DFT results

P4₁2₁2 SiO₂(001)/R-3m NaInS₂(10-14) heterojunction
functional: r²SCAN+rVV10 with HSE06 band edges
VBM of SiO₂ relative to NaInS₂: -2.59 eV
CBM of SiO₂ relative to NaInS₂: 2.16 eV